First-principles data

| crystal | space group | system | theory | remark | result |
|---|---|---|---|---|---|
| α-Al2O3 | No. 167 | complex of Cl substituting for O and Ga substituting for Al, minimum-energy configuration at every charge state | r²SCAN | one charge would lose its carrier to a band; not checked against measurements | double donor level (2+/+) above Ev -0.53 eV; ∂(ε(+2/+1) − E_VBM)/∂P -14 meV/GPa; pressure coefficient of the (+2/+1) transition level relative to the conduction band, as depth below the CBM 63 meV/GPa |
| monoclinic HfO2 | No. 14 | complex of Sn substituting for Hf and Y substituting for Hf, net charge -1 e | r²SCAN | such values missed their lab check | O 1s initial-state CLS (binding-energy scale, perfect-crystal reference) of one atom at a distance of 0.8 Å from the defect centre -0.37 eV; O 1s initial-state CLS (binding-energy scale, perfect-crystal reference) of one atom at a distance of 2.3 Å from the defect centre -0.11 eV; O 1s initial-state CLS (binding-energy scale, perfect-crystal reference) of one atom at a distance of 2.4 Å from the defect centre -0.03 eV; O 1s initial-state CLS (binding-energy scale, perfect-crystal reference) of one atom at a distance of 2.5 Å from the defect centre -0.40 eV; initial-state O 1s BE shift vs. pristine bulk (one atom at 3.0 Å from the defect center, lower-valued of 2 distinct environments there) -0.60 eV; O 1s BE(defective) − BE(pristine), initial state only, single atom, higher-valued of 2 kinds of site at 3.0 Å from the defect centre -0.32 eV |
| ZnO | - | complex of In substituting for Zn and the H interstitial, spin state with total moment 1 μB for defect charge +1 and 0 μB for defect charge 0, metastable form of the defect at charge 0 | HISS | one charge is never the lowest (negative U); the pair isn't bound at some charges; such values missed their lab check | emission bandwidth at 0 K for hole capture by a center of charge 0 0.44 eV |
| non-crystalline InGaZnO4 formed by cooling at 3 kelvin per picosecond | - | O atom (neighbours Ga at 1.84 Å (which has 4 O), In at 2.16 Å (4 O), In at 2.19 Å (6 O), In at 2.44 Å (6 O); 2.66 Å from the defect) at an O vacancy (charge +2; the missing O was bonded to 2 In, 1 Ga and 1 Zn; nearest metals Zn at 2.3 Å, Ga at 2.3 Å, In at 2.4 Å, In at 2.4 Å and Zn at 3.7 Å), broadening width 1 eV, energies corrected to reproduce the experimental peak in ZnO | r2SCAN with a full core hole | such values missed their lab check; a learned potential made the glass | onset energy of the oxygen K-edge NEXAFS spectrum at the 0.25 Mb level 532.06 eV; center of gravity of the O K-edge absorption from 528 to 548 eV 538.63 eV; E_peak (O K-edge XAS, peak 1 of 2) 533.7 eV; O K-edge absorption peak energy (2nd of 2 peaks) 536.2 eV |
| amorphous form of Ga2O3 | - | O atom (bonded to 3 Ga; 2.48 Å from the defect) at an O vacancy (charge +2; the missing O was bonded to 3 Ga; nearest metals Ga at 1.9 Å, Ga at 2.4 Å, Ga at 2.7 Å, Ga at 3.0 Å and Ga at 3.2 Å) | HSE06 on r2SCAN geometries | such values missed their lab check; a learned potential made the glass | nuclear quadrupole coupling constant C_Q of ¹⁷O 7.11 MHz |
| luzonite-type Ga0.75Al0.25As | - | F substituting for As, chemically ordered alloy | HSE06 | - | shortest F–Al bond length, q = +2 1.73 Å; F dopant offset from the lattice site at q = +2 0.62 Å; shortest F–Al bond length, q = 0 1.78 Å; F dopant offset from the lattice site at q = 0 1.21 Å; shortest F–Al bond length, q = -2 1.69 Å; F dopant offset from the lattice site at q = -2 1.19 Å |
| Al(acac)(CH3)2* = Al(CH3)2* + acac* over Mo(111) | - | acac: acetylacetonate | rev-vdW-DF2 | - | length of the breaking Al-O bond in the transition state 2.89 Å; rigid-slab imaginary frequency at the first-order saddle point, given as a positive number 58 cm-1; ZPE difference between transition state and initial state 0.01 eV |
| amorphous SiC:H dielectric whose H atomic fraction is 42% (represented by Si40C44H60) | - | reaction Si-Si + CH3OH → Si-OCH3 + H-Si of one molecule with one Si-Si bond, product, at a typical 2.38 Å Si–Si bond, attacked Si bonded to 3 C and 1 Si, leaving Si to 3 C and 1 Si at 97°, 109° and 115° to the bond | r2SCAN+rVV10 | the glass is a bond-switching model; other bonds change too | r(Si_attacked···Si_leaving) 3.09 Å; Si(attacked)–O(molecule) distance 1.72 Å; separation of the migrating hydrogen from the molecule-derived oxygen 2.70 Å; Si(leaving)–H(transferred) distance 1.54 Å |
| the reaction RuF5* + Al* → RuF4* + AlF* on Al/Ru-terminated RuAl(110) | - | - | harmonic transition-state theory on RPBE//rev-vdW-DF2 | - | log10 of the forward rate constant in s⁻¹ at 200 °C, per site at unit coverages 13.0; log10 of the forward rate constant in s⁻¹ at 300 °C, per site at unit coverages 13.1; log10 of the forward rate constant in s⁻¹ at 400 °C, per site at unit coverages 13.1; log10 of the reverse reaction rate per site in s⁻¹ at unit coverages and 300 °C -6.9 |
| protonolysis reaction NbH3F2(g) + H2(g) → NbH4F(g) + HF(g) | - | - | ωB97X-D3(BJ) | - | ΔS of reaction at 1 bar and 298 K 33.5 J/(mol K); ΔZPE_rxn 4.9 kJ mol⁻¹ |
| amorphous oxide of In and Zn in the atomic ratio 5:1 | - | O atom (bonded to 3 In and 1 Zn; 2.90 Å from the defect) at interstitial H (charge +1; as a hydroxyl; nearest metals In at 2.6 Å, In at 2.6 Å, In at 2.6 Å, In at 2.8 Å and Zn at 2.8 Å) | r²SCAN | such values missed their lab check; a learned potential made the glass; includes a lasting rearrangement of the glass | nuclear quadrupole coupling constant C_Q of ¹⁷O 2.55 MHz; quadrupolar asymmetry 0.88 |
| As in place of one Ti atom 1.3 Å below the Si-terminated C49-TiSi2(021) surface | - | axes a < c < b, As relaxes off the site | RPBE on rescaled rev-vdW-DF2 geometries | the same calculation in rev-vdW-DF2 missed its lab check on pure metals; the real surface would probably be partly covered by its own adatoms; metastable, as the impurity lies lower away from the site | substitutional impurity formation energy (μ_As set by gaseous AsH3 minus 3/2 H2, μ_Ti by bulk solid Ti) 1.95 eV |